DFT (r2SCAN) run on (101) Cu2Bi2O2TeS surface (P4mm), S termination above Cu finished: workfunction = 4.33 eV